Relaxed structures from a DFT study of W on Sb's site in BiSbTe3 (P2/m)

They can include metastable forms and reference structures, such as a clean host or a free molecule. Learned potentials proposed many of the starting structures, and made any amorphous part.

A periodic cell (Bi10Sb9Te30W, charge +3), relaxed in r2SCAN+rVV10 with forces of up to 0.21 eV/Å left:
50
Lattice="-7.5259 8.6777 0.0044 5.0161 4.3389 10.3884 2.5098 8.6777 -10.3928" pbc="T T T"
Sb 1.28 10.851 -8.388
Bi -2.513 12.983 -8.383
Te 0.103 8.719 -6.656
Te 0.107 13.027 -6.68
Te 3.703 10.849 -6.616
Te -3.84 15.188 -6.62
Te -1.207 6.494 -3.808
Te -5.102 13.043 -3.65
Te -1.192 15.2 -3.742
Te 2.311 8.897 -3.489
Te -0.961 10.877 -3.51
Te 2.353 12.79 -3.489
Bi 5.093 12.997 -2.05
Sb 1.144 6.471 -1.997
Bi -2.556 8.594 -2.011
Sb -6.281 10.821 -2.016
W 1.198 10.822 -1.955
Sb 1.263 15.169 -1.997
Bi -2.462 17.387 -2.037
Bi -2.535 13.113 -1.942
Te 0.125 8.89 -0.228
Te 3.502 10.851 -0.234
Te 0.169 12.819 -0.198
Te 0.009 4.36 -0.065
Te 0.031 17.35 -0.064
Te -3.755 6.522 -0.046
Te 3.739 6.51 -0.028
Te -3.753 10.832 -0.012
Te 3.773 15.191 -0.012
Te 0.014 21.664 -0.007
Bi 2.485 4.338 2.008
Bi -5.025 8.71 2.022
Bi 2.477 8.726 2.041
Sb -1.237 10.852 1.969
Sb -1.272 15.204 1.984
Sb -1.239 6.475 2.061
Sb 6.352 10.901 2.069
Bi 2.497 13.007 2.056
Te -2.406 12.985 3.649
Te 5.109 8.612 3.66
Te -2.398 8.689 3.663
Te 1.197 15.186 3.728
Te 1.227 6.509 3.755
Te 1.202 10.836 3.78
Te 3.818 6.475 6.583
Te -3.695 10.848 6.604
Te -0.095 8.646 6.673
Te -0.054 13.034 6.671
Bi 2.503 8.624 8.318
Sb -1.255 10.819 8.362

A periodic cell (Bi10Sb9Te30W, charge +1, atomic moments summing to 1.8 μB), relaxed in r2SCAN+rVV10:
50
Lattice="-7.5259 8.6777 0.0044 5.0161 4.3389 10.3884 2.5098 8.6777 -10.3928" pbc="T T T"
Sb 1.291 10.875 -8.411
Bi -2.536 13.012 -8.424
Te 0.076 8.701 -6.671
Te 0.095 13.03 -6.726
Te 3.719 10.848 -6.619
Te -3.839 15.2 -6.625
Te -1.205 6.494 -3.8
Te -1.194 15.192 -3.761
Te -5.103 13.044 -3.684
Te 2.297 8.868 -3.493
Te -1.001 10.854 -3.529
Te 2.35 12.821 -3.466
Bi -2.514 8.649 -2.066
Bi 5.063 12.987 -2.07
Bi -2.514 17.355 -2.053
Sb 1.199 6.494 -2.011
Sb -6.275 10.83 -2.011
Bi -2.495 13.033 -2.027
Sb 1.24 15.177 -1.99
W 1.247 10.851 -1.887
Te 0.113 8.872 -0.185
Te 3.547 10.854 -0.182
Te 0.129 12.825 -0.164
Te 0.006 4.324 -0.032
Te -3.756 6.514 -0.02
Te 3.745 6.502 -0.002
Te -3.759 10.832 -0.012
Te 3.766 15.194 0.005
Te 0.01 17.342 -0.026
Bi 2.501 4.346 2.021
Bi -5.03 8.707 2.02
Bi 2.5 8.687 1.994
Sb -1.213 10.85 1.954
Bi 2.507 13.013 2.033
Sb -1.253 15.203 2.006
Sb -1.242 6.491 2.055
Sb 6.332 10.909 2.083
Te 1.227 6.511 3.744
Te 5.116 8.618 3.67
Te -2.409 8.674 3.661
Te 1.215 10.838 3.75
Te -2.407 12.98 3.658
Te 1.208 15.184 3.716
Te 3.81 6.492 6.598
Te -3.713 10.835 6.616
Te -0.099 8.661 6.698
Te -0.07 13.029 6.669
Bi 2.513 8.645 8.336
Sb -1.252 10.83 8.389
Te -2.502 12.999 10.385

A periodic cell (Bi10Sb9Te30W, charge -1), relaxed in r2SCAN+rVV10:
50
Lattice="-7.5259 8.6777 0.0044 5.0161 4.3389 10.3884 2.5098 8.6777 -10.3928" pbc="T T T"
Bi -2.559 13.029 -8.464
Sb 1.297 10.926 -8.444
Te 0.084 8.652 -6.654
Te 0.106 13.02 -6.735
Te -3.877 15.205 -6.653
Te 3.72 10.851 -6.622
Te -1.212 6.486 -3.841
Te -1.193 15.192 -3.779
Te -5.084 13.063 -3.688
Te 2.287 8.933 -3.457
Te -0.981 10.897 -3.471
Te 2.317 12.802 -3.461
Sb 1.208 6.465 -2.071
Bi -2.514 8.637 -2.121
Bi 5.071 12.992 -2.115
Bi -2.483 17.358 -2.071
Sb -6.261 10.829 -1.974
W 1.245 10.853 -1.974
Bi -2.492 13.085 -2.002
Sb 1.273 15.187 -2.039
Te 0.12 8.9 -0.202
Te 3.527 10.851 -0.193
Te 0.134 12.803 -0.17
Te -0.01 4.282 -0.008
Te -3.775 6.504 -0.016
Te 3.719 6.53 0.004
Te -3.755 10.831 -0.024
Te 3.768 15.182 -0.015
Te -0.016 17.35 0.008
Sb -1.191 10.852 1.891
Bi 2.518 4.354 2.029
Bi -5.051 8.71 2.01
Bi 2.498 8.705 1.969
Sb 6.292 10.877 2.035
Bi 2.563 13.025 2.035
Sb -1.241 15.178 1.978
Sb -1.25 6.516 2.076
Te 5.142 8.594 3.649
Te 1.212 6.501 3.749
Te -2.427 8.631 3.664
Te 1.188 10.863 3.716
Te -2.414 12.993 3.656
Te 1.204 15.18 3.707
Te 3.811 6.497 6.594
Te -3.713 10.827 6.587
Te -0.085 8.671 6.69
Te -0.081 13.023 6.675
Bi 2.533 8.659 8.347
Sb -1.258 10.821 8.406
Te -2.497 13.005 10.375

A periodic cell (Bi10Sb9Te30W, charge -1, atomic moments summing to 1.9 μB), relaxed in r2SCAN+rVV10:
50
Lattice="-7.5259 8.6777 0.0044 5.0161 4.3389 10.3884 2.5098 8.6777 -10.3928" pbc="T T T"
Sb 1.278 10.86 -8.453
Bi -2.542 13.007 -8.443
Te 0.088 13.023 -6.755
Te 0.09 8.691 -6.7
Te 3.723 10.856 -6.643
Te -3.852 15.194 -6.645
Te -1.199 6.502 -3.786
Te -1.226 15.177 -3.761
Te -5.075 13.043 -3.677
Te 2.29 8.864 -3.49
Te -1 10.861 -3.515
Te 2.305 12.826 -3.473
Bi -2.493 8.669 -2.056
Bi 5.028 12.984 -2.088
Bi -2.515 17.343 -2.065
Sb 1.252 6.519 -2.005
Sb -6.265 10.844 -1.989
Bi -2.484 13.033 -2.001
Sb 1.27 15.165 -2.003
W 1.237 10.842 -1.827
Te 3.562 10.849 -0.152
Te 0.097 8.852 -0.142
Te 0.102 12.839 -0.122
Te 0.004 4.324 -0.015
Te -3.759 6.509 -0.018
Te 3.764 6.517 0.008
Te -3.765 10.832 -0.008
Te 3.762 15.186 -0.017
Te -0.014 17.368 -0.021
Bi 2.493 4.357 2.024
Sb -1.277 6.482 2.032
Bi -5.037 8.706 2.014
Bi 2.492 8.682 2.001
Sb -1.219 10.851 1.95
Sb 6.334 10.87 2.019
Bi 2.534 13.004 2.017
Sb -1.232 15.2 2.026
Te 1.219 6.502 3.746
Te -2.424 8.646 3.66
Te 5.133 8.636 3.657
Te 1.233 10.847 3.741
Te -2.398 13.009 3.654
Te 1.253 15.187 3.718
Te 3.79 6.49 6.602
Te -3.728 10.829 6.614
Te -0.091 8.658 6.702
Te -0.072 13.039 6.693
Bi 2.54 8.661 8.329
Sb -1.25 10.833 8.412
Te -2.513 13.009 10.369

A periodic cell (Bi10Sb9Te30W, atomic moments summing to 2.5 μB), relaxed in r2SCAN+rVV10:
50
Lattice="-7.5259 8.6777 0.0044 5.0161 4.3389 10.3884 2.5098 8.6777 -10.3928" pbc="T T T"
Sb 1.292 10.874 -8.441
Bi -2.54 13.021 -8.426
Te 0.077 8.688 -6.693
Te 0.093 13.025 -6.746
Te 3.724 10.855 -6.639
Te -3.844 15.202 -6.638
Te -1.196 6.507 -3.783
Te -1.212 15.175 -3.768
Te -5.083 13.035 -3.694
Te 2.307 8.857 -3.505
Te -0.996 10.845 -3.527
Te 2.331 12.827 -3.479
Bi -2.51 8.664 -2.063
Bi 5.032 12.991 -2.07
Bi -2.524 17.34 -2.054
Sb 1.25 6.516 -2.018
Sb -6.274 10.84 -2.015
Bi -2.479 13.016 -2.02
Sb 1.26 15.159 -2.017
W 1.25 10.84 -1.835
Te 0.095 8.851 -0.158
Te 3.568 10.848 -0.15
Te 0.112 12.833 -0.141
Te -0.003 4.321 -0.014
Te -3.762 6.506 -0.013
Te 3.757 6.51 0.004
Te -3.768 10.832 -0.011
Te 3.761 15.189 -0.006
Te -0.001 17.364 -0.009
Sb -1.209 10.853 1.95
Bi 2.502 4.353 2.02
Sb -1.252 6.485 2.037
Bi -5.02 8.708 2.02
Bi 2.494 8.681 2.001
Sb 6.331 10.889 2.029
Bi 2.519 13.02 2.027
Sb -1.24 15.218 2.031
Te 1.209 6.499 3.749
Te -2.413 8.648 3.669
Te 5.116 8.638 3.674
Te 1.212 10.845 3.739
Te -2.408 13.003 3.665
Te 1.221 15.19 3.732
Te 3.795 6.496 6.603
Te -3.725 10.83 6.619
Te -0.088 8.664 6.691
Te -0.084 13.032 6.673
Bi 2.529 8.663 8.338
Sb -1.262 10.824 8.393
Te -2.506 13.005 10.387

A periodic cell (Bi10Sb9Te30W, charge +2, atomic moments summing to 1 μB), relaxed in r2SCAN+rVV10:
50
Lattice="-7.5259 8.6777 0.0044 5.0161 4.3389 10.3884 2.5098 8.6777 -10.3928" pbc="T T T"
Sb 1.285 10.854 -8.377
Bi -2.516 13.004 -8.417
Te 0.084 8.705 -6.666
Te 0.097 13.03 -6.702
Te 3.722 10.843 -6.617
Te -3.823 15.196 -6.627
Te -1.202 6.488 -3.798
Te -5.112 13.034 -3.676
Te -1.202 15.216 -3.747
Te 2.299 8.899 -3.503
Te -0.992 10.865 -3.51
Te 2.351 12.798 -3.465
Bi -2.522 8.635 -2.072
Bi 5.074 12.984 -2.057
Sb 1.181 6.487 -1.994
Sb -6.276 10.821 -2.023
Bi -2.511 13.068 -2.013
Sb 1.244 15.18 -1.981
Bi -2.506 17.372 -2.042
W 1.241 10.839 -1.912
Te 0.119 8.89 -0.218
Te 3.51 10.852 -0.193
Te 0.154 12.823 -0.198
Te 0.011 4.351 -0.059
Te -3.751 6.517 -0.026
Te 3.751 6.501 -0.011
Te -3.753 10.834 -0.023
Te 3.771 15.192 0
Te 0.023 17.33 -0.049
Te 0.006 21.674 0.001
Bi 2.492 4.341 2.011
Bi -5.02 8.708 2.007
Bi 2.497 8.699 2.01
Sb -1.233 10.853 1.968
Bi 2.49 13.015 2.041
Sb -1.263 15.205 2.019
Sb -1.232 6.474 2.059
Sb 6.351 10.909 2.087
Te 1.228 6.506 3.748
Te 5.108 8.615 3.679
Te -2.396 8.686 3.656
Te -2.41 12.971 3.66
Te 1.207 15.187 3.725
Te 1.208 10.831 3.754
Te 3.802 6.474 6.596
Te -3.713 10.838 6.617
Te -0.097 8.665 6.694
Te -0.07 13.029 6.662
Bi 2.5 8.637 8.328
Sb -1.25 10.831 8.377

A periodic cell (Bi20Sb19Te60W, charge +1, atomic moments summing to 1.8 μB), relaxed in r2SCAN+rVV10:
100
Lattice="10.0357 4.3389 -10.3972 -2.5098 13.0166 10.3928 12.5419 4.3389 10.384" pbc="T T T"
Te 7.585 4.333 -6.701
Te 11.213 6.519 -6.639
Te 13.858 6.543 -3.776
Te 9.846 4.574 -3.477
Te 6.548 6.519 -3.548
Te 9.858 8.478 -3.457
Bi 5.014 4.359 -2.042
Sb 16.29 6.521 -2.018
Bi 12.559 8.686 -2.037
Sb 8.733 10.869 -1.976
W 8.77 6.533 -1.83
Te 7.635 4.539 -0.189
Te 11.073 6.525 -0.173
Te 7.623 8.475 -0.174
Te 3.763 2.173 -0.018
Te 3.755 6.507 -0.017
Te 15.053 8.687 -0.014
Te 11.289 10.866 -0.007
Te 7.531 13.006 -0.036
Sb 13.82 15.164 1.949
Bi 2.479 4.343 2.002
Bi 10.034 4.349 1.99
Sb 6.287 6.514 1.978
Sb 13.852 6.515 2.031
Bi 2.479 8.67 2
Bi 10.026 8.686 1.989
Bi 17.562 8.703 1.972
Sb 13.823 10.849 1.97
Sb 6.271 10.902 2.033
Sb 21.332 10.868 1.998
Bi 10.028 13.03 1.996
Bi 17.562 13.029 2.017
Sb 6.284 15.24 1.988
Bi 10.001 17.375 2.007
Te 5.095 8.65 3.648
Te 12.628 17.387 3.645
Te 5.087 4.353 3.651
Te 1.178 6.495 3.735
Te 8.714 6.52 3.718
Te 16.23 6.5 3.704
Te 12.594 8.677 3.657
Te 16.259 10.837 3.721
Te 8.718 10.857 3.731
Te 5.07 12.986 3.654
Te 12.62 13.03 3.658
Te 20.141 13.01 3.688
Te 8.698 15.197 3.734
Te 16.241 15.198 3.717
Te 3.814 6.52 6.631
Te 11.351 6.535 6.622
Te 3.819 10.842 6.628
Te 11.348 10.87 6.614
Te 3.82 15.201 6.635
Te 11.329 15.213 6.607
Te 18.879 15.203 6.625
Te 7.454 4.363 6.681
Te -0.098 8.652 6.728
Te 7.455 8.695 6.682
Te 14.981 8.707 6.678
Te 14.976 13.02 6.672
Te 7.434 13.063 6.699
Te 14.974 17.375 6.681
Bi 10.031 4.36 8.336
Bi 10.036 8.7 8.332
Bi 2.498 13.022 8.344
Bi 10.031 13.035 8.335
Bi 17.557 13.015 8.323
Bi 10.038 17.381 8.335
Bi 17.55 17.37 8.332
Sb 6.255 6.512 8.371
Sb 13.788 6.536 8.376
Bi 2.514 8.68 8.358
Sb -1.283 10.877 8.396
Sb 6.252 10.852 8.377
Sb 13.777 10.859 8.377
Sb 6.231 15.201 8.397
Sb 13.77 15.193 8.369
Te 5.019 13.051 10.339
Te 12.542 4.341 10.377
Te 8.78 6.521 10.378
Te 5.021 8.696 10.377
Te 12.532 8.677 10.376
Te 1.248 10.866 10.382
Te 8.777 10.857 10.368
Te 12.528 13.02 10.37
Te 8.781 15.205 10.365
Te 16.304 15.187 10.372
Te 12.524 17.367 10.365
Te 16.306 19.53 10.36
Bi 15.019 17.327 12.329
Sb 11.294 10.847 12.372
Bi 7.524 13.027 12.38
Sb 3.755 15.167 12.4
Sb 11.291 15.176 12.351
Te 10.09 17.348 14.049
Te 10.09 13.012 14.053
Te 6.211 15.198 14.105
Te 13.727 15.176 14.104
Te 8.835 15.209 17.018
Te 12.459 17.37 17.073

A periodic cell (Bi20Sb19Te60W, charge +3), relaxed in r2SCAN+rVV10:
100
Lattice="10.0357 4.3389 -10.3972 -2.5098 13.0166 10.3928 12.5419 4.3389 10.384" pbc="T T T"
Te 10.026 4.343 -10.369
Te 7.602 4.352 -6.646
Te 11.211 6.528 -6.595
Te 13.878 6.536 -3.737
Te 6.541 6.521 -3.475
Te 9.839 4.593 -3.412
Te 9.845 8.466 -3.406
Bi 4.965 4.282 -1.958
Sb 16.317 6.53 -1.999
Bi 12.603 8.678 -1.983
Sb 8.726 10.889 -1.955
W 8.701 6.51 -1.913
Te 7.652 4.574 -0.208
Te 11.003 6.526 -0.186
Te 7.645 8.461 -0.184
Te 3.751 2.178 -0.011
Te 3.745 6.512 0.025
Te 15.045 8.688 0.019
Te 11.281 10.864 0.031
Te 18.811 10.862 0.019
Te 7.516 13.013 0.011
Te 15.054 13.04 0.024
Te 11.284 15.209 0.018
Sb 6.28 6.525 2.015
Bi 17.575 8.733 2.039
Sb 13.807 10.867 1.998
Sb 21.338 10.88 2.041
Bi 10.024 13.021 2.03
Sb 6.288 15.232 2.019
Sb 13.817 15.16 2
Bi 2.463 4.36 2.051
Bi 10.026 4.362 2.054
Sb 13.821 6.528 2.071
Bi 2.454 8.674 2.051
Bi 10.021 8.686 2.054
Sb 6.265 10.883 2.057
Bi 17.555 13.036 2.063
Bi 9.98 17.352 2.064
Te 5.093 4.394 3.688
Te 5.085 8.656 3.689
Te 12.592 8.704 3.711
Te 5.077 12.993 3.696
Te 20.138 13.012 3.75
Te 12.611 13.057 3.708
Te 12.616 17.416 3.689
Te 1.164 6.514 3.791
Te 8.704 6.531 3.779
Te 16.196 6.527 3.757
Te 8.711 10.858 3.771
Te 16.23 10.86 3.766
Te 8.692 15.205 3.785
Te 16.236 15.219 3.764
Te 11.339 6.525 6.64
Te 3.811 10.821 6.638
Te 11.348 10.872 6.644
Te 7.46 4.358 6.709
Te 3.817 6.5 6.67
Te -0.095 8.651 6.742
Te 7.449 8.682 6.709
Te 14.973 8.678 6.732
Te 7.429 13.044 6.731
Te 14.983 13.031 6.727
Te 3.805 15.184 6.657
Te 11.338 15.222 6.651
Te 18.867 15.2 6.659
Te 14.979 17.375 6.696
Bi 10.036 4.363 8.367
Sb 6.271 6.514 8.406
Sb 13.752 6.511 8.405
Bi 2.506 8.676 8.385
Bi 10.037 8.705 8.357
Sb 6.242 10.835 8.406
Sb -1.285 10.868 8.417
Sb 13.761 10.861 8.427
Bi 2.485 12.992 8.352
Bi 10.023 13.034 8.383
Bi 17.518 13.09 8.417
Sb 6.202 15.146 8.436
Sb 13.766 15.217 8.396
Bi 10.081 17.39 8.402
Bi 17.554 17.399 8.355
Te 12.527 8.682 10.411
Te 8.766 10.862 10.4
Te 12.519 13.026 10.412
Te 5.018 13.059 10.362
Te 8.763 15.211 10.396
Te 16.282 15.19 10.387
Te 12.523 17.37 10.384
Te 16.293 19.532 10.402
Sb 11.287 10.858 12.425
Bi 7.521 13.027 12.42
Sb 11.273 15.18 12.39
Bi 15.011 17.369 12.431
Sb 3.757 15.175 12.455
Te 10.086 13.037 14.098
Te 10.069 17.373 14.1
Te 6.208 15.222 14.155
Te 13.703 15.2 14.153
Te 8.838 15.206 17.037
Te 12.44 17.345 17.09

A periodic cell (Bi20Sb19Te60W, atomic moments summing to 2.5 μB), relaxed in r2SCAN+rVV10:
100
Lattice="10.0357 4.3389 -10.3972 -2.5098 13.0166 10.3928 12.5419 4.3389 10.384" pbc="T T T"
Te 7.596 4.34 -6.713
Te 11.218 6.516 -6.645
Te 13.862 6.517 -3.78
Te 6.548 6.51 -3.557
Te 9.861 4.544 -3.499
Te 9.861 8.485 -3.485
Bi 5.032 4.352 -2.046
Sb 16.292 6.509 -2.018
Bi 12.551 8.681 -2.049
Sb 8.772 10.835 -2.016
W 8.767 6.512 -1.838
Te 7.624 4.512 -0.166
Te 11.079 6.512 -0.167
Te 7.627 8.508 -0.163
Te 3.767 2.172 -0.014
Te 3.759 6.509 -0.011
Te 15.053 8.68 -0.018
Te 11.294 10.86 -0.011
Te 7.524 13.024 -0.009
Sb 13.831 15.187 1.94
Bi 2.488 4.339 2.015
Bi 10.022 4.347 1.999
Sb 6.294 6.513 1.959
Sb 13.845 6.515 2.026
Bi 2.484 8.668 2.019
Bi 10.024 8.683 1.998
Bi 17.56 8.695 1.991
Sb 6.271 10.883 2.027
Sb 13.817 10.862 1.973
Sb 21.331 10.853 1.994
Bi 10.029 13.035 2.011
Bi 17.557 13.021 2.023
Sb 6.302 15.2 1.955
Bi 10.007 17.373 2.002
Te 5.095 4.353 3.659
Te 8.713 6.517 3.73
Te 16.224 6.505 3.716
Te 5.093 8.674 3.661
Te 12.605 8.684 3.666
Te 8.718 10.853 3.733
Te 16.248 10.851 3.733
Te 5.081 13 3.658
Te 12.616 13.037 3.666
Te 20.14 13.02 3.691
Te 8.707 15.211 3.737
Te 16.237 15.198 3.732
Te 12.622 17.39 3.657
Te 1.178 6.501 3.751
Te 3.817 6.504 6.614
Te 11.358 6.51 6.613
Te 3.83 10.848 6.617
Te 11.357 10.851 6.61
Te 3.832 15.195 6.613
Te 11.346 15.193 6.601
Te 18.89 15.177 6.611
Te 7.455 4.338 6.682
Te -0.067 8.659 6.684
Te 7.456 8.678 6.681
Te 14.987 8.683 6.67
Te 7.46 13.035 6.674
Te 14.989 13.004 6.669
Te 14.988 17.354 6.678
Bi 10.042 4.343 8.335
Bi 2.516 8.683 8.342
Bi 10.046 8.69 8.333
Bi 2.522 13.028 8.34
Bi 10.041 13.026 8.334
Bi 17.576 13.008 8.324
Bi 10.035 17.367 8.325
Bi 17.576 17.351 8.339
Sb 6.253 6.505 8.374
Sb 13.794 6.517 8.365
Sb -1.266 10.84 8.386
Sb 13.788 10.849 8.373
Sb 6.261 10.864 8.372
Sb 6.262 15.215 8.366
Sb 13.785 15.187 8.368
Te 12.54 4.34 10.375
Te 8.778 6.513 10.374
Te 5.023 8.689 10.381
Te 12.541 8.677 10.372
Te 1.257 10.857 10.375
Te 8.781 10.852 10.37
Te 5.017 13.022 10.375
Te 12.539 13.016 10.37
Te 8.781 15.191 10.371
Te 16.299 15.179 10.37
Te 12.535 17.355 10.366
Te 16.305 19.526 10.361
Bi 15.023 17.326 12.346
Sb 11.297 10.84 12.376
Bi 7.515 13.019 12.395
Sb 3.759 15.161 12.41
Sb 11.295 15.18 12.356
Te 10.099 13.023 14.06
Te 6.207 15.199 14.124
Te 13.725 15.193 14.121
Te 10.092 17.361 14.056
Te 8.846 15.179 17.01
Te 12.473 17.35 17.069

A periodic cell (Bi20Sb19Te60W, charge +2, atomic moments summing to 1 μB), relaxed in r2SCAN+rVV10:
100
Lattice="10.0357 4.3389 -10.3972 -2.5098 13.0166 10.3928 12.5419 4.3389 10.384" pbc="T T T"
Te 10.029 4.341 -10.38
Te 7.602 4.347 -6.663
Te 11.215 6.529 -6.608
Te 13.869 6.531 -3.755
Te 6.541 6.511 -3.489
Te 9.841 4.575 -3.441
Te 9.848 8.464 -3.425
Bi 5.005 4.309 -2.004
Sb 16.306 6.518 -1.996
Bi 12.588 8.671 -1.996
Sb 8.736 10.882 -1.954
W 8.752 6.526 -1.858
Te 7.651 4.558 -0.19
Te 11.037 6.519 -0.161
Te 7.637 8.479 -0.167
Te 3.76 2.171 -0.006
Te 3.756 6.51 0.009
Te 15.047 8.691 0.017
Te 11.29 10.864 0.027
Te 18.815 10.861 0.011
Te 7.524 13.008 -0.001
Te 15.059 13.037 0.016
Te 11.286 15.202 0.012
Bi 10.03 4.347 2.042
Bi 2.474 4.356 2.03
Sb 6.289 6.518 2.001
Bi 2.471 8.671 2.034
Bi 10.024 8.689 2.039
Bi 17.574 8.717 2.027
Sb 13.819 10.86 2.003
Sb 21.342 10.875 2.028
Bi 10.026 13.027 2.033
Sb 6.292 15.235 2.015
Sb 13.822 15.163 1.991
Bi 9.995 17.368 2.04
Sb 13.837 6.52 2.066
Sb 6.269 10.886 2.054
Bi 17.562 13.03 2.056
Te 5.098 4.387 3.675
Te 16.214 6.518 3.744
Te 5.093 8.649 3.678
Te 12.603 8.701 3.703
Te 5.081 12.996 3.687
Te 20.145 13.011 3.735
Te 12.613 13.055 3.701
Te 12.616 17.41 3.684
Te 1.175 6.508 3.776
Te 8.707 6.523 3.761
Te 8.714 10.859 3.768
Te 16.247 10.859 3.763
Te 8.698 15.211 3.771
Te 16.239 15.213 3.757
Te 11.349 6.52 6.636
Te 3.823 10.823 6.637
Te 11.356 10.864 6.635
Te 3.819 15.174 6.643
Te 11.342 15.209 6.639
Te 18.88 15.201 6.644
Te 7.456 4.35 6.71
Te 3.82 6.495 6.667
Te -0.089 8.648 6.741
Te 7.454 8.678 6.705
Te 14.985 8.682 6.709
Te 7.441 13.043 6.721
Te 14.983 13.022 6.703
Te 14.978 17.369 6.699
Bi 10.039 4.356 8.359
Sb 6.271 6.509 8.408
Sb 13.776 6.519 8.396
Bi 2.513 8.676 8.382
Bi 10.045 8.698 8.351
Sb 6.251 10.839 8.401
Sb -1.278 10.868 8.413
Sb 13.783 10.861 8.407
Bi 2.5 13.001 8.354
Bi 10.035 13.029 8.369
Bi 17.549 13.053 8.364
Sb 6.227 15.165 8.418
Sb 13.776 15.205 8.401
Bi 10.051 17.38 8.364
Bi 17.556 17.382 8.355
Te 12.534 8.679 10.4
Te 8.775 10.857 10.395
Te 5.023 13.049 10.364
Te 12.53 13.019 10.401
Te 8.78 15.205 10.392
Te 16.295 15.192 10.396
Te 12.529 17.365 10.393
Te 16.293 19.532 10.391
Sb 11.295 10.853 12.415
Bi 7.527 13.022 12.41
Sb 3.76 15.166 12.44
Sb 11.293 15.182 12.385
Bi 15.018 17.344 12.393
Te 10.094 13.03 14.089
Te 6.209 15.21 14.147
Te 13.721 15.19 14.148
Te 10.081 17.363 14.09
Te 8.841 15.199 17.034
Te 12.454 17.347 17.087

A periodic cell (Bi10Sb9Te30W, charge +3), relaxed in HSE06:
50
Lattice="-7.5259 8.6777 0.0044 5.0161 4.3389 10.3884 2.5098 8.6777 -10.3928" pbc="T T T"
Sb 1.279 10.852 -8.395
Bi -2.516 12.978 -8.407
Te 0.107 8.721 -6.7
Te 3.701 10.849 -6.663
Te 0.113 13.041 -6.731
Te -3.841 15.184 -6.676
Te -1.203 6.492 -3.761
Te -1.187 15.199 -3.693
Te -5.114 13.042 -3.609
Te -0.944 10.87 -3.46
Te 2.312 8.915 -3.45
Te 2.353 12.783 -3.443
Sb 1.141 6.467 -1.991
Bi -2.57 8.582 -1.997
Sb -6.279 10.813 -2.014
Bi 5.09 12.987 -2.037
Sb 1.256 15.161 -1.992
Bi -2.464 17.389 -2.02
W 1.189 10.813 -1.939
Bi -2.538 13.122 -1.922
Te 0.135 8.903 -0.242
Te 3.475 10.845 -0.242
Te 0.179 12.798 -0.206
Te 0.022 4.372 -0.071
Te -3.751 6.529 -0.055
Te 0.035 17.346 -0.064
Te 3.753 6.503 -0.035
Te -3.752 10.832 -0.009
Te 3.767 15.197 -0.008
Te 0.008 21.667 0
Bi 2.489 4.341 1.995
Bi -5.02 8.718 2.006
Bi 2.48 8.734 2.032
Sb -1.238 10.857 1.963
Bi 2.495 13.01 2.044
Sb -1.282 15.206 1.982
Sb -1.234 6.485 2.068
Sb 6.354 10.909 2.06
Te 5.107 8.603 3.632
Te -2.388 8.701 3.634
Te -2.386 12.978 3.617
Te 1.23 6.525 3.709
Te 1.201 10.835 3.745
Te 1.186 15.189 3.675
Te 3.822 6.471 6.629
Te -0.105 8.647 6.709
Te -3.693 10.847 6.652
Te -0.063 13.023 6.701
Bi 2.496 8.618 8.33
Sb -1.253 10.809 8.374

A periodic cell (Bi10Sb9Te30W, charge +2, net moment 1 μB), relaxed in HSE06:
50
Lattice="-7.5259 8.6777 0.0044 5.0161 4.3389 10.3884 2.5098 8.6777 -10.3928" pbc="T T T"
Te -5.007 17.336 -10.38
Sb 1.287 10.862 -8.386
Bi -2.519 13.002 -8.44
Te 0.09 8.708 -6.705
Te 3.715 10.847 -6.66
Te 0.11 13.045 -6.74
Te -3.828 15.193 -6.677
Te -1.195 6.487 -3.757
Te -1.196 15.212 -3.706
Te -5.123 13.033 -3.641
Te 2.3 8.902 -3.478
Te -0.993 10.854 -3.475
Te 2.35 12.796 -3.449
Bi -2.527 8.626 -2.062
Sb 1.18 6.481 -1.986
Sb -6.276 10.816 -2.018
Bi 5.079 12.977 -2.045
Bi -2.51 13.063 -2.006
Sb 1.238 15.176 -1.971
Bi -2.506 17.368 -2.031
W 1.245 10.839 -1.879
Te 0.123 8.89 -0.215
Te 3.51 10.844 -0.184
Te 0.149 12.817 -0.193
Te 0.017 4.355 -0.057
Te -3.756 6.516 -0.027
Te 3.751 6.501 -0.013
Te -3.754 10.832 -0.023
Te 3.767 15.196 0.001
Te 0.028 17.326 -0.049
Bi 2.494 4.343 1.995
Bi -5.018 8.716 1.99
Bi 2.498 8.697 2.001
Sb -1.233 10.857 1.97
Bi 2.486 13.021 2.032
Sb -1.27 15.214 2.018
Sb -1.231 6.481 2.058
Sb 6.35 10.916 2.079
Te -2.389 8.694 3.625
Te -2.4 12.97 3.629
Te 1.229 6.515 3.704
Te 5.108 8.612 3.65
Te 1.202 10.832 3.714
Te 1.191 15.191 3.679
Te 3.804 6.473 6.637
Te -0.102 8.661 6.727
Te -3.707 10.839 6.657
Te -0.077 13.024 6.69
Bi 2.502 8.638 8.343
Sb -1.249 10.823 8.387
